DFT results

When Y₂SiS (R3̄m, #166) is calculated with r²SCAN+rVV10, the crystallographic density D_x is 4.27 g/cm³, the energy relative to competing phases is 59 meV atom⁻¹, the cohesive energy is 5.75 eV/atom and the N(E_F) is 0.21 per eV per atom. We ran r²SCAN+rVV10 on LiAl₇As₆S₂ (Pmc2₁, #26) and found that its magnetic moment is 0.00 μB/atom. We ran r²SCAN+rVV10, without spin-orbit coupling, averaged at 300 K, over all directions on CsPrTeCl₂ (Pnma, #62) and found that its direction-averaged hole mass is 1.09 m0. When Cs₇LiPt₄Br₈Cl₁₆ (P4̄m2, #115) is calculated with HSEsol, the magnetic moment is 0.00 μB/atom.